DFT results

ωB97M-V/SMD//B3LYP-D4 run on second intermediate in the aqueous cleavage of the Si-O bond of SiF3-OB(OH)3⁻ (a cluster model of borosilicate glass) by HF, 3 further explicit waters, etchant at 1 mol/L, associative path; at this point: adduct finished: Si-O Wiberg bond order (bond to the leaving group) = 0.60, intrinsic atomic orbital charge on the central Si = 2.07 e, intrinsic atomic orbital charge on the leaving O = -0.77 e
HSE06-D3(BJ)//r²SCAN+rVV10 run on (10-10) surface of AlN with one NH2 group on each outermost aluminum atom and one hydrogen atom on each outermost nitrogen atom, reaction NH2* + aniline → NHPh* + NH3 (surface group's replacement), 0.93 nm² cell (remark: not checked against measurements) finished: adsorption energy before reaction (negative if bound) = -0.70 eV, reaction energy (from the separated reactants to the separated products) = -0.32 eV, reaction energy (from the separated reactants to the separated products, at the best site found) = -0.39 eV, reaction energy (from the separated reactants to the adsorbed products, before desorption) = 0.81 eV
ωB97M-V//ωB97X-D3(BJ) run on gas-phase InH⁺ production via e⁻ + InH(NH3) → InH⁺ + NH3 + 2e⁻ (remark: not checked against measurements) finished: thermochemical threshold energy at 0 K = 8.38 eV
rev-vdW-DF2 run on reaction Ti(CH3CH(CH2)CH3)(CH3)Cl2* + H* → Ti(CH3)Cl2* + CH3CH(CH3)CH3* on Al-terminated γ-TiAl(110) (remark: this method missed its lab check; a much lower path may exist) finished: activation barrier from the separately adsorbed reactants = 1.37 eV
rev-vdW-DF2//r²SCAN+rVV10 run on Ru(0001), with a quarter layer of O in hcp hollows (2×2), after adsorbing 11.9 F per nm², reaction F(g) → F(surface), 1.01 nm² cell (remark: r2SCAN+rVV10 missed its lab check; a rebuilt layer, which a real surface needn't reach) finished: mean reaction energy (from zero up to this coverage) = -3.75 eV
r2SCAN run on amorphous InGaZnO4, O atom (bonded to 2 In, 1 Ga and 1 Zn; 2.70 Å from the defect) at an O vacancy holding two H (charge 0; as two H on metals; the missing O was bonded to 1 In, 1 Ga and 1 Zn; nearest metals Ga at 1.8 Å, Zn at 2.2 Å, In at 2.3 Å, Zn at 2.8 Å and Ga at 3.6 Å) (remark: not checked against measurements; a learned potential made the glass; includes a lasting rearrangement of the glass; with the core hole its sign may differ) finished: initial-state O 1s binding-energy shift (relative to its element's mean in the defect-free film) = 0.07 eV, initial-state O 1s binding-energy shift (relative to the same atom without the defect) = -0.31 eV
ωB97M-V/C-PCM//B3LYP-D4 run on aqueous Si-Cl hydrolysis on post-halogen-etch Si (SiH2(SiH3)-Cl cluster) with H3O⁺ as the acid, 3 further explicit waters, etchant at 1 mol/L, associative path (remark: this method missed its lab check; no saddle was found, so a constrained structure stands in for it; probably too high, as the hydronium must stay beside the bond) finished: Gibbs energy of the first transition state relative to the separated reactants (Si-O forms, 25 °C) = 68.5 kJ/mol
r²SCAN+rVV10 run on non-crystalline Al3O3N, reaction Al-O + H2O → Al-OH + H-O of one molecule with one Al-O bond, at one 1.79 Å bond picked as typical, with the attacked Al bonded to 2 O and 2 N, and the leaving O to 3 Al at angles of 89° and 131° to the bond, before the molecule comes (remark: a learned potential made the glass) finished: Bader charge of the attacked Al = 2.46 e, Bader charge of the leaving O = -1.67 e